r2SCAN meta-GGA gives substitutional Rh on the Cu site in amorphous Cu50Ta50 (mean of the per-site values) (remark: this method missed its lab check; a learned potential made the glass; only 2 sites gave a value; sites were chosen for an easy hop of the host's atom) a vacancy-mechanism activation energy referenced to Cu self-diffusion, ΔEm − Eb with Eb positive for attraction of 0.00 eV.
r2SCAN meta-GGA gives substitutional Al on the Cu site in amorphous Cu50Zr50 (mean of the per-site values) (remark: this method missed its lab check; a learned potential made the glass; some hops end in hardly any well; only 1 site gave a value; sites were chosen for an easy hop of the host's atom) a vacancy-mechanism activation energy referenced to Cu self-diffusion, ΔEm − Eb with Eb positive for attraction of -0.40 eV.